First-principles data

a-SiO2 (4.1 OH/nm²), tetrakis(dimethylamido)hafnium adsorbed on a full inhibitor layer of trimethoxy(phenyl)silane (bound by SiPh(OMe)3 + H* → SiC8H11O2* + CH4O; 2.1 per nm²), 1.45 nm² cell by transition-state theory on optB88-vdW//r2SCAN+rVV10 (remark: not checked against measurements; one patch of a glass that a learned potential made; the slab has a lower form; with estimated vibrations) -> molecular desorption activation energy from the local Arrhenius slope at 250 °C 1.03 eV, common logarithm of k_des in s⁻¹ for the molecularly adsorbed species leaving intact at 150 °C 6.8, common logarithm of k_des in s⁻¹ for the molecularly adsorbed species leaving intact at 250 °C 9.2, common logarithm of k_des in s⁻¹ for the molecularly adsorbed species leaving intact at 350 °C 10.8
two-dimensional SnTe monolayer with the SnS-type lattice, at +4% strain along the armchair axis with the other axis held, relaxed from a polar start by DFT-PBEsol (remark: not checked against measurements) -> VBM relative to the vacuum level above -4.147 eV, conduction band edge with respect to the vacuum level above the slab -3.578 eV
InGaZnO4 quenched into the amorphous state at 3 K ps⁻¹, mean spectrum of 8 random O atoms, defect-free, quenched sample 1, 1 eV broadening, energy scale calibrated to ZnO's measured peak by r2SCAN with a full core hole (remark: not checked against measurements; a learned potential made the glass) -> absorption cross-section at the only O K-edge peak 0.97 Mb
gaseous Rh(EtCp), name: (ethylcyclopentadienyl)rhodium by PBE0-D3(BJ)//ωB97X-D3(BJ) (remark: not checked against measurements) -> first vertical ionization energy 6.44 eV, AIE 6.24 eV, vertical first electron affinity 0.59 eV, adiabatic electron affinity (EA_a) 0.63 eV, vertical electron detachment energy of the anion 0.68 eV
amorphous indium gallium zinc oxide with an atomic ratio of In:Ga:Zn = 2:2:1, In atom (bonded to 5 O; 2.60 Å from the defect) at interstitial H (charge +1; as a hydroxyl; nearest metals In at 2.4 Å, In at 2.6 Å, Ga at 2.7 Å, In at 3.1 Å and In at 3.3 Å) by LAK on r2SCAN geometries (remark: such values missed their lab check, which had only other elements; a learned potential made the glass; includes a lasting rearrangement of the glass) -> ¹¹⁵In quadrupolar coupling constant C_Q 219 MHz
TiN (Fm-3m, #225), unsupported (100) film with a thickness of 1.06 nm, made, 5 atomic layers, 300 K, current along [001] by DFT (r2SCAN) (remark: not checked against measurements) -> width-normalised ballistic conductance for a chemical potential shift of -0.2 eV 15.2 G₀/nm, width-normalised ballistic conductance for a chemical potential shift of -0.1 eV 15.7 G₀/nm, width-normalised ballistic conductance for a chemical potential shift of +0.1 eV 16.4 G₀/nm, width-normalised ballistic conductance for a chemical potential shift of +0.2 eV 16.3 G₀/nm
H interstitial in 2:1:2 (In:Ga:Zn) amorphous In-Ga-Zn oxide, 161-atom sample no. 1, Fermi level at the conduction band minimum, against ½H2 by HSE06 (relaxed in HSE06) (remark: a learned potential made the glass; the activation energy is too high, to judge by measurements) -> sum of the lowest formation energy and the long-range migration barrier, charge +1 0.17 eV
amorphous indium gallium zinc oxide with an atomic ratio of In:Ga:Zn = 10:1:1, O atom (bonded to 4 In; 3.85 Å from the defect) at interstitial H (charge -1; as a hydroxyl; nearest metals In at 2.6 Å, Ga at 2.7 Å, In at 2.7 Å, In at 3.1 Å and Zn at 3.2 Å) by LAK on r2SCAN geometries (remark: such values missed their lab check; a learned potential made the glass; metals trap two of the electrons, and in HSE06 such forms are almost never as stable as charge +1; includes a lasting rearrangement of the glass) -> ¹⁷O quadrupole coupling constant (C_Q) -1.59 MHz